DFT results

wurtzite GaN (space group P63mc), Na on Ga's site, charge 0, spin 1, about Cs symmetry, nucleus: N with 3 Ga at 1.87 to 1.88 Å and 1 Na at 2.18 Å, 3.64 Å from the atom with the most spin by DD-PBE0 on HSE06 geometries -> isotropic ¹⁴N hyperfine coupling a 1.94 MHz, axial ¹⁴N hyperfine coupling b (A∥ = a + 2b) 1.94 MHz, quadrupole coupling eQVzz/h of ¹⁴N -1.92 MHz, net spin on the atom (in its Voronoi cell) 0.079 electrons
InGaZnO4 (space group P2/m), Al on Zn's site next to N on O's site, Ga and Zn ordered in rows, charge +1, spin 1/2, on the O site with 2 Ga and 2 Zn at a mean 2.03 Å, about Cs symmetry, nucleus: N with 1 Al at 1.91 Å and 2 Ga at 1.96 to 1.97 Å, part of the defect and with the most spin by DD-PBE0 on HSE06 geometries -> isotropic ¹⁴N hyperfine coupling a 30.4 MHz, axial ¹⁴N hyperfine coupling b (A∥ = a + 2b) 39.4 MHz, quadrupole coupling eQVzz/h of ¹⁴N 4.51 MHz, net spin on the atom (in its Voronoi cell) 0.845 electrons
beta-Si3N4 (space group P63/m), B on Si's site next to C on Si's site, charge 0, spin 1/2, about C1 symmetry, nucleus: N with 3 Si at 1.73 Å, 2.8 Å from the atom with the most spin by r²SCAN on HSE06 geometries (remark: in a test radical the isotropic part was over 25% off the all-electron value) -> isotropic ¹⁴N hyperfine coupling a 1.52 MHz, axial ¹⁴N hyperfine coupling b (A∥ = a + 2b) 1.20 MHz
wurtzite ZnO (space group P63mc), N on O's site next to N on O's site, charge -1, spin 1/2, about Cs symmetry, nucleus: N with 4 Zn at 1.93 to 1.96 Å, part of the defect and with the most spin, mean of 2 alike by PBEsol on HSE06 geometries -> isotropic ¹⁴N hyperfine coupling a 13.8 MHz, axial ¹⁴N hyperfine coupling b (A∥ = a + 2b) 15.2 MHz, quadrupole coupling eQVzz/h of ¹⁴N 2.40 MHz, net spin on the atom (in its Voronoi cell) 0.318 electrons
sinoite (Si2N2O), (N_{O}–V_{O}) defect complex, charge 0, spin 1/2, about Cs symmetry, nucleus: N with 3 Si at 1.72 to 1.73 Å, 2.74 Å from the atom with the most spin, mean of 2 alike by HSE06 -> isotropic ¹⁴N hyperfine coupling a 1.53 MHz, axial ¹⁴N hyperfine coupling b (A∥ = a + 2b) 1.84 MHz, quadrupole coupling eQVzz/h of ¹⁴N -2.05 MHz, field-gradient asymmetry η 0.05, net spin on the atom (in its Voronoi cell) 0.029 electrons, net s spin on the atom (in its PAW sphere) 0.001 electrons
α-Al2O3 (space group R-3c), C on Al's site next to N on O's site, charge -1, spin 1/2, about C1 symmetry, nucleus: N with 1 C at 1.38 Å and 3 Al at 1.90 to 2.01 Å, part of the defect, 1.38 Å from the atom with the most spin by HSE06 (remark: this charge is never the stable one) -> isotropic ¹⁴N hyperfine coupling a -0.46 MHz, axial ¹⁴N hyperfine coupling b (A∥ = a + 2b) 5.79 MHz, quadrupole coupling eQVzz/h of ¹⁴N 3.32 MHz, field-gradient asymmetry η 0.24, net spin on the atom (in its Voronoi cell) 0.095 electrons, net s spin on the atom (in its PAW sphere) 0.001 electrons
wurtzite AlN, (V_{N}–H_{i}) defect complex, charge -1, spin 1/2, about C1 symmetry, nucleus: N with 4 Al at 1.85 to 1.94 Å, 4.85 Å from the atom with the most spin by r²SCAN on HSE06 geometries (remark: in a test radical the isotropic part was over 25% off the all-electron value) -> isotropic ¹⁴N hyperfine coupling a 17.6 MHz, axial ¹⁴N hyperfine coupling b (A∥ = a + 2b) 1.57 MHz
cubic Y2O3, N_{O} defect, charge +2, spin 1/2, about C1 symmetry, nucleus: N with 1 O at 1.38 Å and 3 Y at 2.30 to 2.58 Å, part of the defect and with the most spin by HSE06 -> isotropic ¹⁴N hyperfine coupling a 21.0 MHz, axial ¹⁴N hyperfine coupling b (A∥ = a + 2b) 34.5 MHz, quadrupole coupling eQVzz/h of ¹⁴N -7.55 MHz, field-gradient asymmetry η 0.42, net spin on the atom (in its Voronoi cell) 0.703 electrons, net s spin on the atom (in its PAW sphere) 0.016 electrons
c-BN, H_{i} defect, charge 0, spin 1/2, about C3v symmetry, nucleus: N with 1 H at 1.05 Å and 3 B at 1.52 Å, 2.36 Å from the atom with the most spin by HSE06 -> isotropic ¹⁴N hyperfine coupling a 58.6 MHz, axial ¹⁴N hyperfine coupling b (A∥ = a + 2b) 10.6 MHz, quadrupole coupling eQVzz/h of ¹⁴N 0.24 MHz, field-gradient asymmetry η 0.00, net spin on the atom (in its Voronoi cell) 0.163 electrons, net s spin on the atom (in its PAW sphere) 0.020 electrons
α-quartz SiO2, (Ge_{Si}–N_{O}) defect complex, charge 0, spin 1/2, about C1 symmetry, nucleus: N with 1 Si at 1.71 Å and 1 Ge at 1.80 Å, part of the defect and with the most spin by r²SCAN on HSE06 geometries (remark: in a test radical the isotropic part was over 25% off the all-electron value) -> isotropic ¹⁴N hyperfine coupling a 51.3 MHz, axial ¹⁴N hyperfine coupling b (A∥ = a + 2b) 40.8 MHz
4H-SiC, (N_{C}–H_{i}) defect complex, 4H polytype, charge +1, spin 1/2, on the quasi-cubic site of C, about Cs symmetry, nucleus: N with 4 Si at 1.89 to 1.92 Å, part of the defect, 2.3 Å from the atom with the most spin by PBEsol on HSE06 geometries (remark: this charge is never the stable one) -> isotropic ¹⁴N hyperfine coupling a 8.23 MHz, axial ¹⁴N hyperfine coupling b (A∥ = a + 2b) 1.02 MHz, quadrupole coupling eQVzz/h of ¹⁴N -0.14 MHz, net spin on the atom (in its Voronoi cell) 0.021 electrons
HfO2 (space group Pca21), N_{O} defect, charge +2, spin 1/2, on the O site with 3 Hf at a mean 2.10 Å, about C1 symmetry, nucleus: N with 1 O at 1.39 Å and 2 Hf at 2.10 to 2.20 Å, part of the defect and with the most spin by DD-PBE0 on HSE06 geometries (remark: the electron may be partly the host's own) -> isotropic ¹⁴N hyperfine coupling a 27.6 MHz, axial ¹⁴N hyperfine coupling b (A∥ = a + 2b) 39.1 MHz, quadrupole coupling eQVzz/h of ¹⁴N -7.09 MHz, net spin on the atom (in its Voronoi cell) 0.753 electrons